{"compound": "Cl-doped 2H-WS2 (P63/mmc, 6.25% of S sites substituted, 2.3×10²¹ cm⁻³)", "system": "bulk, neutral dopants in a periodic supercell, pristine r2SCAN+rVV10 lattice constants, 3m site symmetry, SOC neglected", "method": "HSE06 on r²SCAN+rVV10 geometries", "remark": "this method missed its lab check; another form is close in energy, and other methods may prefer it; the sampled k-points may miss some valleys", "optical effective mass for the same electron doping modelled by a uniform neutralising background instead of dopants [m0]": 0.582, "Drude plasma frequency of the pristine host with the same electron concentration and a uniform compensating background [eV]": 2.33}
{"compound": "the gas-phase protolysis ZrHCl3 + H2 → ZrH2Cl2 + HCl", "method": "ωB97X-D3(BJ)", "bond length r(Zr–Cl) (reactant 1, reacting bond) [Å]": 2.31, "Mayer bond order of the first reactant's reacting zirconium–chlorine bond": 1.11, "net charge on the Zr atom in reactant 1 by Hirshfeld partitioning [e]": 0.64, "length of the reacting H–H bond in the second reactant [Å]": 0.76, "Mayer bond order of the reacting H–H bond in the second reactant": 1.00}
{"compound": "bare Ir(111) surface", "system": "band of the antisymmetric C-H stretch of CH2 bonded to C and Ir (one mode per cell) at the reacting site after the step ZnEt* → Zn* + Et* (earlier: ZnEt2 dissociates at its bond to Et), simulation cell of 1.0 nm²", "method": "PBEsol", "remark": "such values missed their lab check in r2SCAN+rVV10; the product may have lower forms", "vibrational frequency in the harmonic approximation [cm-1]": 2992}
{"compound": "NH2 on Rh(100)", "system": "A = 1.16 nm²", "method": "rev-vdW-DF2", "integral formation energy per adsorbate at 11.2 nm⁻², NH3(g)/H2(g) references [eV]": -0.24, "integral formation energy per adsorbate at 12.0 nm⁻², NH3(g)/H2(g) references [eV]": -0.14, "integral formation energy per adsorbate at 13.8 nm⁻², NH3(g)/H2(g) references [eV]": 0.01}
{"compound": "C on O's site with added F near the interface of amorphous SiO2 on amorphous InGaZnO4 (model 2)", "system": "3.7 Å into the a-InGaZnO4 from interface 1", "method": "HISS", "remark": "one site in one model; a metastable level in HSE06; the glass itself may hold the carrier; includes a wider rearrangement of the stack; an unsure charge correction; the same calculation in HSE06 missed its lab check", "+4/+3 CTL referenced to the VBM of amorphous InGaZnO4 [eV]": 0.97}
{"compound": "Nb at the coincidence interface of Ru(0001) with Si-terminated 3C-SiC(111)", "system": "substituting on the most open Ru site, one solute atom per 0.76 nm², matched at 4:3 surface cells, rotated by 30°, SiC strained by 1.4% and 1.4%", "method": "r2SCAN", "remark": "not checked against measurements; an idealized interface, with no sites tried inside the SiC", "impurity segregation energy with respect to the substitutional position in bulk Ru (negative = attractive) [eV]": -1.00}
{"compound": "amorphous In-Ga-Zn-O (In:Ga:Zn = 1:1:4)", "system": "O atom (of a hydroxyl; neighbours Ga at 1.92 Å (which has 4 O), Zn at 2.11 Å (5 O), Zn at 2.19 Å (4 O); H at 0.987 Å; 0.99 Å from the defect) at interstitial H (charge -1; as a hydroxyl; nearest metals Ga at 2.5 Å, Zn at 2.6 Å, Zn at 2.6 Å, Zn at 2.9 Å and Ga at 2.9 Å)", "method": "r²SCAN ΔSCF", "remark": "a learned potential made the glass; it may ionize in a larger cell; metals trap two of the electrons, and in HSE06 such forms are almost never as stable as charge +1; without the cell's charged background, about 0.2 eV higher per unit of positive charge", "O 1s binding energy relative to the average for oxygen in the defect-free film [eV]": 1.69}
{"compound": "atomic H adsorbed on Al-terminated θ-CuAl2(001) precovered with 2.2 hfac per nm²", "system": "1.83 nm² cell, hfac: hexafluoroacetylacetonate", "method": "RPBE//rev-vdW-DF2", "remark": "the same calculation in rev-vdW-DF2 missed its lab check on clean surfaces; the layer rearranges into a lower form than its reference; the search may have missed a lower arrangement of the layer", "E_form (ref. H2(g)) [eV]": -0.03}
{"compound": "α-cristobalite SiO2(101) with 4.9 single Si-OH groups per nm²", "system": "reaction O-Ta(NMe2)4* + OH → O-Ta(NMe2)3(OH)* + NMe2 (ligand's substitution by a radical; following O-H* + Ta(NMe2)5 → O-Ta(NMe2)4* + HNMe2; the grafted Ta is bonded to one O of the surface), surface supercell of 1.63 nm²", "method": "ωB97M-V//r²SCAN+rVV10", "remark": "not checked against measurements; an electron probably moves on adsorption; the surface has already gained unpaired spins", "binding energy before reaction (negative if bound) [eV]": -2.67}
{"compound": "tetragonal (P42/nmc) ZrO2:Y,Cl with Y at a cation-site fraction of 6.25% and Cl at an anion-site fraction of 3.12%", "system": "σ = 0, single SQS configuration, Zr30Y2O62Cl2", "method": "r²SCAN+rVV10", "remark": "not checked against measurements", "shortest pseudocubic lattice parameter [Å]": 5.136, "intermediate pseudo-cubic cell parameter [Å]": 5.154, "longest pseudocubic axis [Å]": 5.273}
{"compound": "NH2/H-terminated GaN(10-10) (NH2 on every top Ga, H on every top N) with 4.1 HF nm⁻² adsorbed", "system": "removal of one surface atom as GaF3(g), cell area 0.99 nm²", "method": "HSE06//r²SCAN+rVV10", "remark": "not checked against measurements; an upper bound", "E_removal (easiest site found, any ligands from the surface) [eV]": 4.71}
{"compound": "wurtzite GaN (0001) slab model (space group P63mc, 7 cation layers, no substrate)", "system": "2×2 supercell, 3 OH⁻ added on the face P points toward and 3 H⁺ on the opposite face, 1 substitutional Sc_Ga per 35 Å² in the outermost cation layer of the face P points toward", "method": "r²SCAN+rVV10", "remark": "not checked against measurements; sensitive to the arrangement of H", "change in vacuum-level offset upon doping (positive-polarization face minus negative-polarization face) [eV]": 0.18}
{"compound": "amorphous HfO2 with 6.7 OH per nm², then modified (added HCl: 5.0 per nm²)", "system": "recoil ejection of HfCl3 from the surface, collective outward surface-normal recoil of 8.154 eV on HfCl3 with its co-shared ligands, 4 Hf-O and 1 Cl-Hf substrate bonds, Hf 1.85 Å below the highest atom, 1.19 nm² cell, 0 K, one trajectory", "method": "r²SCAN molecular dynamics", "remark": "may be off, as the trajectory didn't conserve energy well; a learned potential made the glass", "ΔPE at 23.8 fs [eV]": 1.58, "ΔPE at 50.8 fs [eV]": 3.38, "ΔPE at 88.3 fs [eV]": 4.90, "ΔPE at 134.8 fs [eV]": 5.57, "ΔPE at 200.8 fs [eV]": 5.68, "ΔPE at 274.44 fs [eV]": 5.31}
{"compound": "Co-for-Al substitution at the coincidence-site-lattice interface of θ-CuAl2(001) (Al-terminated) and TiN(001)", "system": "one solute per 0.72 nm² of interface, lattice-matched at 1:4 surface cells with a 0° twist, mismatch strain of 0.3% and 0.3% taken up by TiN", "method": "PBEsol", "remark": "not checked against measurements; an idealized interface, with no sites tried inside the TiN", "E_seg,min (from a substitutional site in bulk CuAl2, negative if bound) [eV]": -0.93}
{"compound": "a-InGaO (In:Ga = 1:2)", "system": "In atom (bonded to 5 O; 3.80 Å from the defect) at an O vacancy (charge +2; the missing O was bonded to 1 In and 2 Ga; nearest metals Ga at 2.4 Å, In at 2.5 Å, Ga at 2.5 Å, In at 3.1 Å and Ga at 3.6 Å)", "method": "LAK on r²SCAN geometries", "remark": "such values missed their lab check, which had only other elements; a learned potential made the glass; includes a lasting rearrangement of the glass", "¹¹⁵In NMR quadrupolar coupling parameter C_Q [MHz]": -119}
{"compound": "Al diffusion along the Σ19 (116)[1-10] symmetric tilt grain boundary in bcc Mo", "method": "RPBE", "remark": "the same calculation in r2SCAN missed its lab check", "activation energy for diffusion along [1-10] (including any defect formation energy) [eV]": 1.39}
{"compound": "(111)-oriented bixbyite In2O3 with a bare surface", "system": "surface In atom (bonded to 6 O; 1.0 Å below the adsorbate-free surface's top heavy atom) beside reacted WF6 (split into F5W (on In and O) and F (on In)), adsorption density 0.56 nm⁻²", "method": "PBEsol ΔSCF on r²SCAN+rVV10 geometries", "remark": "its lab check passed, but had no case like this; other products may be lower", "binding energy offset of the indium 3d5/2 photoemission peak from the substrate's own peak [eV]": 0.08}
{"compound": "GaAlSb2", "space_group": "P-4m2, no. 115", "system": "point defect Pt_Al, atomically ordered alloy", "method": "r²SCAN+rVV10", "Q_Bader(Pt), q = -2 [e]": -0.87}
{"compound": "4H-silicon carbide", "system": "(Mg_Si + Ga_Si) complex, 4H polytype, charge -1, spin 1, on the hexagonal site of Si and the quasi-cubic site of Si, about C1 symmetry, nucleus: C with 3 Si at 1.82 to 1.84 Å and 1 Mg at 2.10 Å, 3.33 Å from the atom with the most spin", "method": "r²SCAN on HSE06 geometries", "remark": "the ground state is unsure", "spin density integrated over the atom's Voronoi cell [electrons]": 0.087}
{"compound": "HZO (HfZrO4)", "space_group": "Pc, no. 7", "system": "point defect W_Hf, polar orthorhombic phase, Hf and Zr in alternate (001) planes, charge -2, spin 1, about C1 symmetry, nucleus: O with 1 Hf at 2.03 Å, 2 Zr at 2.08 to 2.81 Å and 1 W at 2.10 Å, 2.1 Å from the atom with the most spin", "method": "r²SCAN on HSE06 geometries", "remark": "this charge is never the stable one", "CQ(¹⁷O) [MHz]": -2.41, "spin density integrated over the atom's Voronoi cell [electrons]": 0.073}
{"compound": "tetragonal strontium titanate", "system": "point defect Tc_Ti, charge +3, atom: Ti with 6 O at 1.93 to 2.00 Å, 5.5 Å from the defect", "method": "HSE06 ΔSCF on r²SCAN geometries", "remark": "such values missed their lab check, which had only other elements", "Ti 2p XPS chemical shift relative to the defect-free host [eV]": 0.10}
{"compound": "amorphous In-Ga-Zn-O (In:Ga:Zn = 3:2:1)", "system": "O atom (bonded to 3 In and 1 Zn; 2.45 Å from the defect) at an O vacancy holding one H (charge -1; as H on metal; the missing O was bonded to 1 In, 1 Ga and 2 Zn; nearest metals Ga at 1.8 Å, Zn at 1.8 Å, In at 2.4 Å, Zn at 2.4 Å and Ga at 2.6 Å)", "method": "r2SCAN", "remark": "such values missed their lab check; a learned potential made the glass; it may ionize in a larger cell; metals trap two of the electrons, and in HSE06 such forms are almost never as stable as charge +1", "electric quadrupole coupling constant C_Q of the O-17 nucleus [MHz]": -2.68, "EFG asymmetry parameter η": 0.50}
{"compound": "gaseous As(NEt2)(OH)", "system": "name: (diethylamido)(hydroxo)arsenic", "method": "ωB97M-V//ωB97X-D3(BJ)", "remark": "not checked against measurements", "adiabatic ionisation potential (AIP) [eV]": 6.10}
{"compound": "lanthanum- and potassium-codoped perovskite BaZrO3, 1 La and 1 K for Ba per 8 formula units", "system": "zero-stress geometry in P-4m2, lowest-energy atomic arrangement found, axes chosen so that apc ≤ bpc ≤ cpc", "method": "PBEsol on r²SCAN+rVV10 geometries", "remark": "not checked against measurements", "average Born effective charge of La along the a axis [e]": 4.10, "mean La BEC along b [e]": 4.10, "mean Z*cc(La) [e]": 4.24, "average Born effective charge of Zr along the a axis [e]": 6.08, "mean Zr BEC along b [e]": 6.08, "mean Z*cc(Zr) [e]": 5.98}